Calculated properties

Compound, Symmetry, Functional, Bulk modulus [GPa]
defect chalcopyrite MgGa₂Se₄, -, r2SCAN meta-GGA, 38
RbYZnS₃, Cmcm, r2SCAN+rVV10, 34
Nd₈AlCr₇O₂₄, P1̄, r2SCAN+U, 193
Fe₂Te₄O₁₁, P2₁/c, r2SCAN+U, 38